First-principles data

At the optB88-vdW level, a neutral Se vacancy (site 3 of 5) in ZrPt3Se5Te3 [P3m1] (36-atom cell) shows a density of electronic states g(E) within roughly 0.4 eV on either side of the Fermi level of 0.356 states/eV per atom.
According to r²SCAN, a (110) surface slab of In₂Cs₂As₂S (about 12 Å thick (on the ordered crystal's own axes), with K for the outermost Cs) has a valence band maximum below the vacuum level of 3.9 eV.
According to HISS, the (100) surface plane of FeSO₄ [Pmn2₁] (5.9 Å film) (remark: not the ground state) has an electron affinity of 2.6 eV.
At the PBEsol level, the (100) surface of H2MnOCl2 [Pnma] (4.4 Å film) shows an electron affinity of 3.6 eV.